DFT results

With r²SCAN+rVV10, we obtain for sodium tin trichloride (Cmc2_1, orthorhombic) a hole effective mass (harmonic mean over directions) of 1.524 m₀.

Calculations on NbOIBr (P1, triclinic) with r²SCAN+D3(BJ) (remark: doubtful) yield a hole effective mass (harmonic mean over directions) of 3.607 m₀.